Simulation summary

Calculations on a Zn atom (bonded to 4 O; to 5 O without the defect; 2.49 Å from the defect) at an O vacancy (charge 0; the missing O was bonded to 1 In, 1 Ga and 2 Zn; nearest metals Ga at 1.5 Å, Zn at 1.5 Å, In at 2.2 Å, Zn at 2.5 Å and Zn at 3.6 Å) in amorphous InGaZnO4 quenched at 3 K/ps with DFT-r2SCAN (remark: not checked against measurements; a learned potential made the glass; with the core hole its sign may differ) yield an initial-state Zn 1s core-level shift (CLS) from the mean Zn binding energy in the defect-free film of 0.35 eV and a Zn 1s binding energy shift in the initial-state approximation, relative to the same atom without the defect of 0.29 eV. With DFT-r2SCAN, we obtain for a Zn atom (bonded to 3 O; to 4 O without the defect; 1.94 Å from the defect) at an O vacancy (charge 0; the missing O was bonded to 4 Zn; nearest metals Zn at 1.7 Å, Zn at 1.9 Å, Zn at 1.9 Å, Zn at 3.0 Å and In at 3.4 Å) in amorphous phase of In-Ga-Zn-O with 1:1:4 cation stoichiometry (remark: not checked against measurements; a learned potential made the glass; with the core hole its sign may differ) an initial-state Zn 1s core-level shift (CLS) from the mean Zn binding energy in the defect-free film of 0.58 eV and a Zn 1s binding energy shift in the initial-state approximation, relative to the same atom without the defect of 0.64 eV. Calculations on a Zn atom (bonded to 4 O; 4.00 Å from the defect) at an O vacancy holding two H (charge 0; as two H on metals; the missing O was bonded to 2 In and 2 Zn; nearest metals Zn at 1.8 Å, In at 2.2 Å, In at 2.4 Å, Zn at 3.0 Å and Ga at 3.4 Å) in amorphous phase of In-Ga-Zn-O with 1:1:2 cation stoichiometry with DFT-r2SCAN (remark: not checked against measurements; a learned potential made the glass; with the core hole its sign may differ) yield an initial-state Zn 1s core-level shift (CLS) from the mean Zn binding energy in the defect-free film of 0.42 eV and a Zn 1s binding energy shift in the initial-state approximation, relative to the same atom without the defect of 0.06 eV. Calculations on a Zn atom (bonded to 4 O; 3.43 Å from the defect) at an O vacancy holding one H (charge -1; as H on metal; the missing O was bonded to 2 In and 1 Ga; nearest metals In at 1.4 Å, In at 1.8 Å, Ga at 2.3 Å, Zn at 3.4 Å and Zn at 3.4 Å) in amorphous phase of In-Ga-Zn-O with 1:3:2 cation stoichiometry with DFT-r2SCAN (remark: not checked against measurements; a learned potential made the glass; metals trap two of the electrons, and in HSE06 such forms are almost never as stable as charge +1; without the cell's charged background, about 0.2 eV higher per unit of positive charge; with the core hole its sign may differ) yield an initial-state Zn 1s core-level shift (CLS) from the mean Zn binding energy in the defect-free film of -0.14 eV and a Zn 1s binding energy shift in the initial-state approximation, relative to the same atom without the defect of 0.11 eV. With DFT-r2SCAN, we obtain for a Zn atom (bonded to 4 O; 2.56 Å from the defect) at interstitial H (charge -1; as a hydroxyl; nearest metals Zn at 2.6 Å, In at 2.6 Å, Zn at 3.0 Å, In at 3.0 Å and In at 3.2 Å) in amorphous phase of In-Ga-Zn-O with 5:1:3 cation stoichiometry (remark: not checked against measurements; a learned potential made the glass; it may ionize in a larger cell; metals trap two of the electrons, and in HSE06 such forms are almost never as stable as charge +1; includes a lasting rearrangement of the glass; without the cell's charged background, about 0.2 eV higher per unit of positive charge; with the core hole its sign may differ) an initial-state Zn 1s core-level shift (CLS) from the mean Zn binding energy in the defect-free film of -0.23 eV and a Zn 1s binding energy shift in the initial-state approximation, relative to the same atom without the defect of -0.06 eV. Calculations on a Zn atom (bonded to 4 O; 2.53 Å from the defect) at interstitial H (charge -1; as H on metal; nearest metals Ga at 1.8 Å, In at 2.0 Å, Zn at 2.5 Å, In at 3.1 Å and Ga at 3.2 Å) in amorphous In-Ga-Zn oxide (In:Ga:Zn = 2:1:1) with DFT-r2SCAN (remark: not checked against measurements; a learned potential made the glass; usually not the lowest form at this charge; without the cell's charged background, about 0.2 eV higher per unit of positive charge; with the core hole its sign may differ) yield an initial-state Zn 1s core-level shift (CLS) from the mean Zn binding energy in the defect-free film of 0.14 eV and a Zn 1s binding energy shift in the initial-state approximation, relative to the same atom without the defect of -0.09 eV. With DFT-r2SCAN, we obtain for a Zn atom (bonded to 4 O; 3.47 Å from the defect) at an O vacancy holding one H (charge +1; as H on metal; the missing O was bonded to 1 In and 3 Zn; nearest metals Zn at 1.7 Å, In at 2.1 Å, Zn at 2.2 Å, Zn at 2.5 Å and Zn at 3.1 Å) in a-InZnO (In:Zn = 1:3) (remark: not checked against measurements; a learned potential made the glass; without the cell's charged background, about 0.2 eV higher per unit of positive charge; with the core hole its sign may differ) an initial-state Zn 1s core-level shift (CLS) from the mean Zn binding energy in the defect-free film of 0.14 eV and a Zn 1s binding energy shift in the initial-state approximation, relative to the same atom without the defect of -0.06 eV. With DFT-r2SCAN, we obtain for a Zn atom (bonded to 4 O; 2.49 Å from the defect) at interstitial H (charge +1; as a hydroxyl; nearest metals Zn at 2.5 Å, Zn at 2.5 Å, In at 2.8 Å, In at 2.9 Å and In at 3.1 Å) in a-InZnO (In:Zn = 1:1) (remark: not checked against measurements; a learned potential made the glass; without the cell's charged background, about 0.2 eV higher per unit of positive charge; with the core hole its sign may differ) an initial-state Zn 1s core-level shift (CLS) from the mean Zn binding energy in the defect-free film of 0.03 eV and a Zn 1s binding energy shift in the initial-state approximation, relative to the same atom without the defect of 0.14 eV. Calculations on a Zn atom (bonded to 4 O; to 5 O without the defect; 2.05 Å from the defect) at an O vacancy (charge +2; the missing O was bonded to 4 Zn; nearest metals Zn at 2.1 Å, Zn at 2.5 Å, Zn at 2.6 Å, Zn at 2.7 Å and Zn at 3.7 Å) in amorphous In-Zn oxide (In:Zn = 1:5) with DFT-r2SCAN (remark: not checked against measurements; a learned potential made the glass; includes a lasting rearrangement of the glass; without the cell's charged background, about 0.2 eV higher per unit of positive charge; with the core hole its sign may differ) yield an initial-state Zn 1s core-level shift (CLS) from the mean Zn binding energy in the defect-free film of 0.54 eV and a Zn 1s binding energy shift in the initial-state approximation, relative to the same atom without the defect of 0.39 eV. With DFT-r2SCAN, we obtain for a Zn atom (bonded to 4 O; 3.27 Å from the defect) at an O vacancy holding one H (charge +1; as H on metal; the missing O was bonded to 2 Ga and 1 Zn; nearest metals Ga at 1.7 Å, Zn at 2.9 Å, Ga at 3.0 Å, Zn at 3.4 Å and Zn at 3.4 Å) in a-GaZnO (Ga:Zn = 1:2) (remark: not checked against measurements; a learned potential made the glass; without the cell's charged background, about 0.2 eV higher per unit of positive charge; with the core hole its sign may differ) an initial-state Zn 1s core-level shift (CLS) from the mean Zn binding energy in the defect-free film of 0.02 eV and a Zn 1s binding energy shift in the initial-state approximation, relative to the same atom without the defect of -0.04 eV. Calculations on a Zn atom (bonded to 5 O; 3.66 Å from the defect) at interstitial H (charge -1; as H on metal; nearest metals Zn at 1.6 Å, Zn at 1.7 Å, Zn at 2.2 Å, Zn at 2.8 Å and Zn at 3.2 Å) in a-GaZnO (Ga:Zn = 1:5) with DFT-r2SCAN (remark: not checked against measurements; a learned potential made the glass; usually not the lowest form at this charge; includes a lasting rearrangement of the glass; without the cell's charged background, about 0.2 eV higher per unit of positive charge; with the core hole its sign may differ) yield an initial-state Zn 1s core-level shift (CLS) from the mean Zn binding energy in the defect-free film of -0.14 eV and a Zn 1s binding energy shift in the initial-state approximation, relative to the same atom without the defect of -0.01 eV. Calculations on a Zn atom (bonded to 4 O; 3.39 Å from the defect) at an O vacancy holding one H (charge -1; as H on metal; the missing O was bonded to 2 In and 2 Zn; nearest metals Zn at 1.9 Å, Zn at 2.0 Å, In at 2.2 Å, In at 2.4 Å and Zn at 3.3 Å) in a-InZnO (In:Zn = 1:2) with DFT-r2SCAN (remark: not checked against measurements; a learned potential made the glass; it may ionize in a larger cell; metals trap two of the electrons, and in HSE06 such forms are almost never as stable as charge +1; without the cell's charged background, about 0.2 eV higher per unit of positive charge; with the core hole its sign may differ) yield an initial-state Zn 1s core-level shift (CLS) from the mean Zn binding energy in the defect-free film of 0.16 eV and a Zn 1s binding energy shift in the initial-state approximation, relative to the same atom without the defect of 0.02 eV. Calculations on a Zn atom (bonded to 5 O; 3.20 Å from the defect) at interstitial H (charge -1; as H on metal; nearest metals Ga at 1.6 Å, Ga at 2.1 Å, Ga at 2.9 Å, Zn at 3.1 Å and Zn at 3.2 Å) in a-GaZnO (Ga:Zn = 2:1) with DFT-r2SCAN (remark: not checked against measurements; a learned potential made the glass; usually not the lowest form at this charge; includes a lasting rearrangement of the glass; without the cell's charged background, about 0.2 eV higher per unit of positive charge; with the core hole its sign may differ) yield an initial-state Zn 1s core-level shift (CLS) from the mean Zn binding energy in the defect-free film of 0.60 eV and a Zn 1s binding energy shift in the initial-state approximation, relative to the same atom without the defect of 0.18 eV. Calculations on a Zn atom (bonded to 5 O; 3.65 Å from the defect) at an O vacancy (charge +2; the missing O was bonded to 1 In and 2 Zn; nearest metals Zn at 2.2 Å, In at 2.6 Å, Zn at 2.9 Å, Zn at 3.2 Å and In at 3.2 Å) in amorphous In-Ga-Zn oxide (In:Ga:Zn = 3:1:2) with DFT-r2SCAN (remark: not checked against measurements; a learned potential made the glass; without the cell's charged background, about 0.2 eV higher per unit of positive charge; with the core hole its sign may differ) yield an initial-state Zn 1s core-level shift (CLS) from the mean Zn binding energy in the defect-free film of 0.04 eV and a Zn 1s binding energy shift in the initial-state approximation, relative to the same atom without the defect of 0.10 eV. With DFT-r2SCAN, we obtain for a Zn atom (bonded to 4 O; 3.07 Å from the defect) at interstitial H (charge -1; as H on metal; nearest metals In at 1.9 Å, In at 2.0 Å, Zn at 3.1 Å, Zn at 3.3 Å and Zn at 3.5 Å) in amorphous phase of In-Ga-Zn-O with 2:1:2 cation stoichiometry (remark: not checked against measurements; a learned potential made the glass; usually not the lowest form at this charge; includes a lasting rearrangement of the glass; without the cell's charged background, about 0.2 eV higher per unit of positive charge; with the core hole its sign may differ) an initial-state Zn 1s core-level shift (CLS) from the mean Zn binding energy in the defect-free film of -0.15 eV and a Zn 1s binding energy shift in the initial-state approximation, relative to the same atom without the defect of 0.30 eV. With DFT-r2SCAN, we obtain for a Zn atom (with a share of the trapped electrons; neighbours O at 1.92, 2.17 and 2.19 Å; nearest metal Ga at 2.45 Å; 1.56 Å from the defect) at an O vacancy (charge 0; the missing O was bonded to 1 Ga and 2 Zn; nearest metals Zn at 1.6 Å, Ga at 1.6 Å, Zn at 2.2 Å, Zn at 2.6 Å and Ga at 3.3 Å) in amorphous In-Ga-Zn oxide (In:Ga:Zn = 1:3:6) (remark: not checked against measurements; a learned potential made the glass; with the core hole its sign may differ) an initial-state Zn 1s core-level shift (CLS) from the mean Zn binding energy in the defect-free film of 0.92 eV and a Zn 1s binding energy shift in the initial-state approximation, relative to the same atom without the defect of 0.54 eV. Calculations on a Zn atom (bonded to 4 O; to 5 O without the defect; 2.46 Å from the defect) at interstitial H (charge -1; as a hydroxyl; nearest metals Zn at 2.4 Å, Zn at 2.5 Å, In at 2.7 Å, In at 2.7 Å and In at 3.5 Å) in a-InZnO (In:Zn = 5:1) with DFT-r2SCAN (remark: not checked against measurements; a learned potential made the glass; it may ionize in a larger cell; metals trap two of the electrons, and in HSE06 such forms are almost never as stable as charge +1; includes a lasting rearrangement of the glass; without the cell's charged background, about 0.2 eV higher per unit of positive charge; with the core hole its sign may differ) yield an initial-state Zn 1s core-level shift (CLS) from the mean Zn binding energy in the defect-free film of 0.18 eV and a Zn 1s binding energy shift in the initial-state approximation, relative to the same atom without the defect of 0.03 eV.